Calculated properties

compound & space group & system & theory & result \\
\hline
CaS₂C₂O₆F₆ & R3̄ & (0001) in-plane biaxial strain of -2.4% & r2SCAN+D3(BJ) & mean distance to the nearest neighbour 1.449 Å; shortest distance from F to its first shell of neighbours 1.341 Å; longest distance from F to its first shell of neighbours 1.341 Å; strain normal to the (0001) plane 1.384 % \\
In2B2N3P & Imm2 & on the lattice of In2B2N3As & r2SCAN & mean distance to the nearest neighbour 1.738 Å; mean distance from the P site to its 2 nearest neighbours 1.946 Å \\